cuprite Cu2O, zinc replacing copper (Zn(Cu)), charge +1, atom: Cu with 2 O at 1.83 Å, 2.9 Å from the defect by HSE06 ΔSCF on r²SCAN geometries (remark: such values missed their lab check, which had only other elements) => Cu 2p BE shift vs. pristine crystal 0.82 eV